Ge(100)-(2×1) with two H per dimer, one on each dimer atom, reaction PH2(tBu) → PH2* + tBu* (PH2(tBu) = (tert-butyl)phosphine), surface cell area 1.28 nm², p = 10 Pa | transition-state theory on r²SCAN+rVV10 (remark: this method missed its lab check on sticking probabilities; a higher saddle may lie on the way; a lower path may exist; with estimated vibrations) | log10 of the prefactor of the reaction from the adsorbed state in s⁻¹ (250 °C) 11.9 | log10 of the rate constant of the reaction from the adsorbed state in s⁻¹ (250 °C) -18.9
TiN(111), with a full layer of O in the places of the next N, and H on one O in three, reaction Mo(PhEt)2 → MoC8H10(H)* + C8H10* (addition of the surface's O-H to its PhEt ligand and its Mo, with what it took from the surface in brackets, in which further bonds part too; Mo(PhEt)2 = bis(ethylbenzene)molybdenum), 1.62 nm² cell, gas at 10 Pa | transition-state theory on r²SCAN+rVV10 (remark: this method missed its lab check on sticking probabilities; other bonds change too) | log10 of the net rate per site in s⁻¹, ignoring competing reactions (150 °C) -9.9 | log10 of the net rate per site in s⁻¹, ignoring competing reactions (250 °C) -7.9 | log10 of the net rate per site in s⁻¹, ignoring competing reactions (350 °C) -6.8 | log10 of the net rate per site in s⁻¹, ignoring competing reactions (450 °C) -6.0
clean W(110), reaction [C4H9S]* + Hf(OiPr)4 → OiPr* + [C4H9S]Hf(OiPr)3 (Hf(OiPr)4 = tetraisopropoxohafnium) at a full inhibitor layer of butanethiol (bound by BuSH → C4H9S* + ½ H2; 6.1 per nm²), surface cell area 1.48 nm², p = 10 Pa | transition-state theory on rev-vdW-DF2//r²SCAN+rVV10 (remark: not checked against measurements; a surface atom is drawn up, over an unknown barrier; an inhibitor lifts off the surface, over an unknown barrier; from a constrained structure, not a true saddle; the final products' energy is unknown; with estimated vibrations) | log10 of the net rate per site in s⁻¹, ignoring competing reactions (150 °C) -116.4 | log10 of the net rate per site in s⁻¹, ignoring competing reactions (250 °C) -95.3 | log10 of the net rate per site in s⁻¹, ignoring competing reactions (350 °C) -80.9
clean Cu(111), bis(ethylcyclopentadienyl)ruthenium adsorbed on a full inhibitor layer of butyl(dimethylamino)dimethylsilane (bound by SiMe2(nBu)(NMe2) → SiC8H20N* + ½ H2; 1.3 per nm²), supercell area of 1.48 nm² | transition-state theory on rev-vdW-DF2//r²SCAN+rVV10 (remark: not checked against measurements; with estimated vibrations) | Arrhenius activation energy of molecular desorption (250 °C) 0.66 eV | log10 of the rate constant of molecular desorption in s⁻¹ (150 °C) 10.4 | log10 of the rate constant of molecular desorption in s⁻¹ (250 °C) 11.9 | log10 of the rate constant of molecular desorption in s⁻¹ (350 °C) 12.9
a-SiO2 (4.1 OH/nm²), MoO2Cl2 adsorbed on a full inhibitor layer of (dimethylamino)dimethyl(octyl)silane (bound by SiMe2(nOct)(NMe2) + H* → SiC10H23* + C2H7N; 2.8 per nm²), less one molecule per cell,, surface cell area 1.45 nm², p = 10 Pa | transition-state theory on ωB97M-V//r²SCAN+rVV10 (remark: not checked against measurements; one patch of a glass that a learned potential made; the reference layer relaxed to a lower form; the slab has a lower form; with estimated vibrations) | log10 of the equilibrium fractional coverage by the intact molecule, ignoring reactions (400 °C) -9.0
a-HfO2 (6.7 OH/nm²), reaction O-H* + HfCl4 → O-HfCl3* + HCl at a full inhibitor layer of methanethiol (bound by MeSH + OH* → CH3S* + H2O; 3.3 per nm²), less one molecule per cell,, surface cell area 1.19 nm², p = 10 Pa | transition-state theory on optB88-vdW//r²SCAN+rVV10 (remark: not checked against measurements; from a constrained structure, not a true saddle; one patch of a glass that a learned potential made; with estimated vibrations) | log10 of the rate constant of the reaction from the adsorbed state in s⁻¹ (250 °C) 3.5 | log10 of the reaction probability per collision (250 °C) -0.1
bare Ru(0001), reaction [C3H4F3S]* + Ru(EtCp)2 → EtCp* + [C3H4F3S]Ru(EtCp) (Ru(EtCp)2 = bis(ethylcyclopentadienyl)ruthenium) at a full inhibitor layer of CF3C2H4SH (bound by CF3C2H4SH → C3H4SF3* + ½ H2; 5.7 per nm²), less one molecule per cell,, 1.57 nm² cell, gas at 10 Pa | transition-state theory on rev-vdW-DF2//r²SCAN+rVV10 (remark: not checked against measurements; an inhibitor lifts off the surface, over an unknown barrier; from a constrained structure, not a true saddle; includes a rearrangement of the surface; the reference layer relaxed to a lower form; the top may be a constrained point on the way into the layer; with estimated vibrations) | log10 of the rate constant of the reaction from the adsorbed state in s⁻¹ (250 °C) -26.2
amorphous Si3N4 with 4.3 NH2 and 4.3 NH per nm², carrying the product of CoCp(CO)2 → Co(C5H5)(CO)* + CO, reaction Co(C5H5)(CO)* + H2 → Co(C5H5)(CO)(H2) (which leaves the surface, with the co-reactant's H-H bond parted), supercell area of 1.16 nm² | HSE06-D3(BJ)//r²SCAN+rVV10 (remark: not checked against measurements; a lower path may exist; a spin crossing wasn't calculated; a structure isn't fully relaxed; its edge-sharing tetrahedra may be unusually reactive; its electronic state is in doubt; one patch of a glass that a learned potential made; the precursor's own reaction is doubtful; the slab has a lower form) | activation barrier (from the adsorbed state) 0.79 eV | transition-state energy (relative to the separated reactants) 0.67 eV
clean c-TaN(100), distorted, reaction Hf(NEtMe)4 → C12H31HfN4* + H* (by C-H scission, on the surface's metal atoms; Hf(NEtMe)4 = tetrakis(ethylmethylamido)hafnium), supercell area of 1.54 nm² | RPBE//r²SCAN+rVV10 (remark: r2SCAN+rVV10 missed its lab check on barriers; a structure isn't fully relaxed; its electronic state is in doubt; the ideal slab's distortion is peculiar to this cell) | activation barrier (from the adsorbed state) 1.28 eV | transition-state energy (relative to the separated reactants) 1.70 eV
NiSi(010) (bare, space group Pnma, shortest axis b), bis(cyclopentadienyl)ruthenium adsorbed, supercell area of 1.13 nm² | transition-state theory on r²SCAN+rVV10 (remark: not checked against measurements; the adsorbed molecule has a nearly broken bond; the slab has a lower form) | Arrhenius activation energy of molecular desorption (250 °C) 2.27 eV | log10 of the prefactor of molecular desorption in s⁻¹ (250 °C) 17.3 | log10 of the rate constant of molecular desorption in s⁻¹ (150 °C) -9.7 | log10 of the rate constant of molecular desorption in s⁻¹ (250 °C) -4.6 | log10 of the rate constant of molecular desorption in s⁻¹ (350 °C) -1.1 | log10 of the rate constant of molecular desorption in s⁻¹ (450 °C) 1.4
clean Mo(110), reaction Si(OH)(OtBu)3 → Si(OH)(OtBu)2* + OtBu* (Si(OH)(OtBu)3 = tris(tert-butoxy)(hydroxy)silane) at a full inhibitor layer of (dimethylamino)trimethylsilane (bound by SiMe3(NMe2) → SiC5H14N* + ½ H2; 2.0 per nm²), surface cell area 1.54 nm², p = 10 Pa | transition-state theory on optB88-vdW//r²SCAN+rVV10 (remark: not checked against measurements; a higher saddle may lie on the way; from a constrained structure, not a true saddle; the inhibitors move aside, over an unknown barrier; with estimated vibrations) | log10 of the rate constant of the reaction from the adsorbed state in s⁻¹ (250 °C) -21.9
OH-terminated a-MoO3 (4.1 OH/nm²) as a model for molybdenum native oxide, reaction Ru(tmm)(CO)3 → Ru(tmm)(CO)2* + CO (Ru(tmm)(CO)3 = tricarbonyl(trimethylenemethane)ruthenium) at a full inhibitor layer of ethanol (bound by EtOH + OH* → C2H5O* + H2O; 3.4 per nm²), less one molecule per cell,, supercell area of 1.46 nm² | r²SCAN+rVV10 (remark: not checked against measurements; from a constrained structure, not a true saddle; one patch of a glass that a learned potential made) | transition-state energy (relative to the separated reactants) 0.95 eV | activation barrier (from the adsorbed state) 1.61 eV | shift of the transition-state energy by the inhibitor (inhibited less uninhibited surface, each at its best site) 0.16 eV
disordered RuO2 layer on Ru(0001), with 3.8 OH per nm² (a model of ruthenium's native oxide), reaction O-H* + Ti(NMe2)4 → O-Ti(NMe2)3* + HNMe2 (Ti(NMe2)4 = tetrakis(dimethylamido)titanium), surface cell area 1.57 nm², p = 10 Pa | transition-state theory on optB88-vdW//r²SCAN+rVV10 (remark: not checked against measurements; its electronic state is in doubt; one patch of a glass that a learned potential made) | Arrhenius activation energy of desorption of the gaseous product (250 °C) 0.88 eV | log10 of the rate constant of desorption of the gaseous product in s⁻¹ (250 °C) 10.6
H-covered Si0.5Ge0.5(100)-(2×1) in which both atoms of every dimer carry one H each, reaction Si-H* + SiH3Cl → Si-Cl* + SiH4, surface cell area 1.22 nm², p = 10 Pa | transition-state theory on rev-vdW-DF2//r²SCAN+rVV10 (remark: this method missed its lab check on sticking probabilities; one random arrangement of the alloy; with estimated vibrations) | log10 of the net rate per site in s⁻¹, ignoring competing reactions (150 °C) -14.7 | log10 of the net rate per site in s⁻¹, ignoring competing reactions (250 °C) -11.6 | log10 of the net rate per site in s⁻¹, ignoring competing reactions (350 °C) -9.5 | log10 of the net rate per site in s⁻¹, ignoring competing reactions (450 °C) -8.0
amorphous Si2N2O (1.7 NH2/nm², 3.4 OH/nm², 3.4 NH/nm²), tricarbonyl(2,3-dimethylbutadiene)ruthenium adsorbed, supercell area of 1.18 nm² | transition-state theory on optB88-vdW//r²SCAN+rVV10 (remark: not checked against measurements; one patch of a glass that a learned potential made; the slab has a lower form) | Arrhenius activation energy of molecular desorption (250 °C) 0.87 eV | log10 of the rate constant of molecular desorption in s⁻¹ (150 °C) 8.2 | log10 of the rate constant of molecular desorption in s⁻¹ (250 °C) 10.3 | log10 of the rate constant of molecular desorption in s⁻¹ (350 °C) 11.6 | log10 of the rate constant of molecular desorption in s⁻¹ (450 °C) 12.5
Cu2O(100) with 5.6×10¹⁴ cm⁻² bridging OH (copper native oxide model), H2O adsorbed on a full inhibitor layer of ethanol (bound by EtOH + OH* → C2H5O* + H2O; 5.6 per nm²), supercell area of 1.43 nm² | r²SCAN+rVV10 | change in the cell's dipole moment on adsorption (positive if its positive end points outward) -0.19 e Å | zero-point correction to the adsorption energy 0.08 eV | harmonic entropy of adsorption (250 °C, 1 bar) -130 J/(mol K)